DFT results

Stillinger-Weber (force field) gives a two-dimensional structure of tungsten sulfide WS2 (under an in-plane biaxial strain of +1%) an elastic strain energy of 2.623 meV atom⁻¹ and a mean normal membrane stress (tension positive) of 1.474 N/m.
EAM (force field) gives W5Mo2 in Fmmm a bulk modulus B of 298 GPa.